First-principles data

The reaction MoO2Cl2 → MoO2Cl* + Cl* (dissociative adsorption) on bare cubic TaN(100), distorted (1.54 nm² cell) was studied in RPBE//r2SCAN+rVV10 (remark: r2SCAN+rVV10 missed its lab check on barriers; its electronic state is in doubt; other bonds change too; the ideal slab's distortion is peculiar to this cell; the saddle may be that of another motion), where its activation barrier relative to the adsorbed state equals 1.00 eV, its apparent barrier referenced to separated reactants equals -3.04 eV and its reverse barrier height E$_{b}$,rev equals 0.02 eV. Within ωB97X-D3(BJ), the reactant-side complex (gas-phase protolysis, InClI$_{2}$ + HI → InI$_{3}$ + HCl) (singlet) is found to have a ΔS(298 K, 1 bar) relative to separated reactants of -117.5 J/(mol K) and a Σq_Hirshfeld (atoms of reactant 1) of -0.26 e. gaseous In(allyl)Me (name: (allyl)(methyl)indium) was studied in G0W0@ωB97X-D3(BJ)//ωB97X-D3(BJ) (remark: not checked against measurements), where its IE of occupied level 1, numbered from the top with degenerate levels merged equals 6.9 eV, its IE of occupied level 2, numbered from the top with degenerate levels merged equals 8.1 eV, its IE of occupied level 3, numbered from the top with degenerate levels merged equals 8.7 eV, its IE of occupied level 4, numbered from the top with degenerate levels merged equals 10.2 eV, its IE of occupied level 5, numbered from the top with degenerate levels merged equals 10.6 eV and its IE of occupied level 6, numbered from the top with degenerate levels merged equals 12.3 eV. Within DD-r2SCAN, Zn on Ga's site next to a vacancy of As in CuAu-I ordered InGaAs2 (P-4m2) (an ordered alloy, in its lowest form at each charge) (remark: not checked against measurements) is found to have a lowest eigenvalue of the elastic dipole tensor in charge state 0 (positive for lattice expansion) of -12.3 eV, a median of the three elastic dipole tensor eigenvalues for the defect with charge 0 (positive when the crystal tends to expand) of -3.5 eV and a maximum eigenvalue of the elastic dipole tensor P$_{ij}$ for q = 0 (positive = expansive) of 1.0 eV. Within r2SCAN meta-GGA, antipolar orthorhombic Pbca Hf$_{0.5}$Zr$_{0.5}$O$_{2}$ with a zinc cation fraction of 3.12% and a compensating oxygen-vacancy concentration of 1.56% of O sites (clamped to the polar phase's (001) plane at -2% biaxial strain, in its own lowest orientation, one quasi-random Zr16Hf15ZnO63 cell) (remark: not checked against measurements) is found to have a total energy relative to the ferroelectric orthorhombic (Pca2_1) film of -37.9 meV per formula unit. Within rev-vdW-DF2, an ordered monolayer of the silanetriol C6H3F5O3Si (O-H* + R-Si(OH)3 → O-Si(OH)2R* + H2O, R = pentafluorophenyl) on 4H-SiC(0001), with one OH on each top Si atom (3.49 molecules per nm², 2 per cell) (remark: this kind of calculation missed its lab check; on the hexagonally stacked one of this polytype's two terraces; the silanes aren't cross-linked) is found to have a molecular layer thickness, taken as the vertical distance from the uncoated surface's top atom to the layer's top atom, H not counted of 6.5 Å. Within HSE06-D3(BJ)//r2SCAN+rVV10, the reaction I* + H* → HI(g) (recombinative desorption) at two top atoms that face each other across a trough (Si-I and Si-H) on otherwise H-covered Si(110) (1.25 nm² cell) (remark: r2SCAN+rVV10 missed its lab check on barriers; no saddle was found) is found to have an E$_{act}$ of 3.32 eV. Within r2SCAN molecular dynamics, the recoil ejection of Hf from the surface of a-HfO$_{2}$ (6.7 OH/nm²) (kick along the outward normal to the Hf atom, which has 7 Hf-O bonds to the surface and lies 4.27 Å below the highest atom, 1.19 nm² cell at 0 K, one trajectory after a recoil of 27.55 eV) (remark: a learned potential made the glass) is found to have a ΔE$_{pot}$ at 221.8 fs of 20.86 eV and a ΔE$_{pot}$ at 248.8 fs of 20.64 eV. Within HSE06 hybrid DFT, a Si vacancy near the interface of SiO2 on 4H-SiC(11-20) (6.8 Å into the 4H-SiC from interface 1, at a site bonded to 4 C) (remark: one site in one model; shallow levels aren't counted; the defect moves or rebonds away from this site) is found to have a stable charge state at the VBM of 4H-SiC of 2 e and a thermodynamically stable charge state with the Fermi level at the 4H-SiC CBM of -3 e. Within harmonic transition-state theory on RPBE//rev-vdW-DF2, the elementary step CH$_{3}$CH$_{2}$I* → CH$_{2}$CH$_{2}$I* + H* on O-covered Mo(110) with 10.7 preadsorbed O atoms per nm² (1.12 nm² cell) (remark: the layer has a lower arrangement that the search missed; the barrier may be too high, as the path starts above the reactants' lowest state; the layer rearranges into a higher form than its reference, and a lower one may exist; any barrier to entering the layer is left out; further bonds break past the saddle) is found to have a decadic logarithm of the reactive sticking coefficient at 300 °C in the absence of blocking by the layer of -15.5. An ordered monolayer of the phosphonic acid C12H27O3P (R-PO(OH)2 → RPO3* + H2, R = dodecyl) on bare Ag(111) (3.47 molecules per nm², 1 per cell) was studied in rev-vdW-DF2 (remark: this kind of calculation missed its lab check; such tilts were far too large), where its chain tilt θ$_{t}$ away from the perpendicular to the surface equals 50 degrees. A vacancy on the gallium sublattice adjacent to oxygen at the arsenic position in zincblende gallium(III) arsenide (#216) (net spin 2 μB at charge 0 and 1 μB at charge -1) was studied in DD-r2SCAN + one-dimensional multiphonon theory with HSE06 coupling (remark: the carrier changes its orbital on the way; from an extrapolated curve; near or past the s-wave limit, so it only shows fast capture; such values missed their lab check badly, and real capture can be far faster), where its direct nonradiative multiphonon hole capture cross section at T = 300 K, initial charge state -1 equals 3.1e-13 cm². Within DFT-LDA, rutile-structured TiO$_{2}$ with 1 indium substituted for titanium and 1 interstitially incorporated lithium per 16 formula units (lowest arrangement found, stress-free, space group P1, the ideal rutile cell's axes a ≤ b) (remark: the same calculation in PBEsol on the r2SCAN+rVV10 structure missed its lab check; the rutile cell can't hold a distortion that may lower it) is found to have a high-frequency dielectric constant along a of 6.86, a clamped-ion permittivity along the b axis of 6.91 and a high-frequency dielectric constant along c of 8.15. non-crystalline Ti$_{60}$B$_{15}$N$_{25}$ (melt-quenched) was studied in r2SCAN on PBEsol geometries (remark: some light atoms bonded to each other; a learned potential made the glass), where its approximate Ti contribution to the projected density of states at the Fermi level equals 95 %, its approximate B contribution to the projected density of states at the Fermi level equals 2 % and its approximate N contribution to the projected density of states at the Fermi level equals 3 %. the dissociation Si$_{3}$H$_{8}$* → SiH$_{3}$SiH$_{2}$SiH$_{2}$* + H* on the mixed Ni/Si-terminated NiSi(111) surface precovered with 1.9 dmap per nm² (1.54 nm² cell, dmap: 1-dimethylamino-2-propoxide) was studied in optB88-vdW//rev-vdW-DF2 (remark: the same calculation in rev-vdW-DF2 missed its lab check on clean surfaces' barriers; the layer has a lower arrangement that the search missed; getting through the layer probably has a higher barrier; no saddle, as the path falls straight to the products), where its E$_{max}$ of the proposed path vs. gas-phase reactant equals -0.50 eV. Within r2SCAN on rescaled PBEsol geometries, a freestanding NW (wire axis ∥ [110], D = 1.91 nm) of cobalt aluminide (CoAl) (#221) (102 atoms per repeat, as Al51Co51, 300 K, current along the wire) (remark: not checked against measurements; the k-mesh may miscount a channel) is found to have a G$_{ball}$ of 11.7 G₀, a Sharvin conductance per unit cross section G$_{Sh}$/A of 0.315 ×10¹⁵ S/m², a ballistic conductance per unit area relative to bulk of 0.829, a σ/σ$_{bulk}$ in the constant relaxation time approximation with τ = τ$_{bulk}$ of 0.510 and a majority-spin ballistic conductance fraction G$_{maj}$/(G$_{maj}$ + G$_{min}$) of 52 %.